Calculated properties

HSE06 run on Cu₂FeHfS₄ (copper iron hafnium sulfide) in P4̄m2 finished: bandgap calculated with the HSE06 hybrid functional = 0.00 eV
r2SCAN+rVV10 run on LuNpSe₄ (lutetium neptunium selenide) in Pmma finished: volume = 23.9 A^3/atom